First-principles data

Neutral v_Pb (next to 4 Ge) in PbSiGe₂ (space group P3m1) (32-atom supercell, referenced to the pure elements) was studied in DFT-r2SCAN, where its ΔEf equals 1.15 eV. A neutral Li interstitial in Cd2STe (space group P3m1) (under -0.75% of biaxial strain in the (0001) plane (on the ordered crystal's own axes), 36-atom cell) was studied in DFT-PBEsol, where its maximum host-atom displacement equals 0.163 Å. Within rSCAN, the (11-20) surface of In2Ga3P5 (space group R3m) (7.9 Å film) is found to have an electron affinity of 4.07 eV. Within HSE06@PBE, a (112̄0)-oriented surface of indium gallium aluminum nitride InGaAlN₃ (space group P3m1) (8.2 Å thick film) is found to have an ionization energy of 6.09 eV. Within DFT-PBEsol, a (001) film of W2Re (about 13 Å thick ({110} on the underlying cubic axes), with V for the outermost W) is found to have an E_vac − EF of 4.57 eV. Within PW91, the (112̄0) HgZnSSe surface (space group P3m1) (8.0 Å thick film) is found to have an ionization energy of 5.68 eV. Within PET-OMAD-S (machine-learned potential), ZrCuSiAs (space group P4/nmm) is found to have an E_form of -0.69 eV per atom. Sr2ZrRuO6 (space group I4/m) was studied in SevenNet-0 (machine-learned potential), where its E_form equals -2.53 eV per atom. A (110) film of Au-Cu compound AuCu (approximately 10 Å thick, with Ti on the outermost Au sites) was studied in DFT-PBEsol, where its calculated E_gap equals 0.00 eV. A (110)-oriented surface of tin tungstate (SnWO₄) (space group I4₁md) (9.5 Å thick film) was studied in SevenNet-l3i5 (machine-learned potential), where its surface energy per unit area equals 1.32 J/m2. C substituting for Ge (site 1 of 3) in Ge4SeS3 (space group Cm) (1 in 16) was studied in DFT-PBE, where its mean dopant–neighbour distance over the 6 closest atoms equals 2.709 Å and its volumetric strain based on volume per atom equals 10.54 %. Within DFT-PBE, the (11-20) surface of In3NAs2 (space group P3m1) (8.1 Å film) (remark: doubtful: it includes the strain energy of another functional's geometry) is found to have a surface energy per unit area of 0.22 J/m2. Within HSE06@PBE, the (101) rutile germania surface (space group P4₂/mnm) (4.8 Å thick film) is found to have an electron affinity of 4.19 eV. The (11-20) surface of In2PAs (space group P3m1) (8.4 Å film) was studied in DFT-PBEsol, where its average nearest-neighbor distance equals 2.543 Å, its separation of the film's two opposite outermost atomic planes equals 7.007 Å and its shortest interatomic distance equals 2.496 Å. Within PET-MAD-S 1.6 (machine-learned potential), B₂NP (space group R3m) is found to have a lowest Γ-point phonon frequency excluding acoustic modes (imaginary reported as negative) of 307.3 1/cm. AlBN2 (space group Cm) was studied in PET-MAD-S 1.6+D3(BJ) (machine-learned potential), where its volume equals 8.0 Å^3/atom.